At the PET-MAD-S 1.6+D3(BJ) (machine-learned potential) level, TiSnPtS6 (R3) (at 8 GPa) (remark: without LO-TO splitting) shows a highest zone-center phonon of 370 cm-1. According to DFT-PBEsol, orthorhombic ordered Ga0.4Al0.6P0.8As0.2 (Imm2) (+2.4% biaxial strain in the (010) plane, other dimensions held) has an energy relative to the unstrained cell of 14.33 meV/atom and a mean in-plane stress, positive in tension of 4.380 GPa. According to DFT-HSE06, tetragonal ordered MgS0.2Te0.8 (I-4) has a formation energy of -1.13 eV/atom. According to DFT-r2SCAN, cubic CrV3 (Fm-3m) (on the lattice of V3Mo) (remark: doubtful) has a magnetic moment of 0.37 μB/atom. According to DFT-r2SCAN, orthorhombic ZnSbS (Pmn2_1) has a density of 4.931 g/cm³, a mean distance to the nearest neighbour of 2.386 Å, a lattice constant a of 3.441 Å, a lattice constant c of 5.744 Å and a mean distance from the Zn site to its 6 nearest neighbours of 2.759 Å. According to DFT-r2SCAN, rhombohedral In2CdSiO6 (R-3) (remark: without LO-TO splitting) has a highest zone-center phonon of 737 cm-1. At the DFT-PBEsol level, orthorhombic AuNiCa (Imma) shows a longitudinal speed of sound in a polycrystal of 4.169 km/s, a transverse speed of sound in a polycrystal of 2.176 km/s and an elastic Debye temperature of 279.1 K. According to DFT-PBEsol, hexagonal MoHfB4 (P6/mmm) has a bulk modulus of 292 GPa.